Calculated properties

In3Ga2P5 (I-4m2) (+2.4% uniaxial strain along [100], other dimensions held) was studied in LDA, where its directionally averaged hole effective mass (harmonic mean) equals 0.150 m_e, its strain energy equals 5.392 meV atom⁻¹ and its applied uniaxial stress (σ > 0 for tension) equals 3.063 GPa.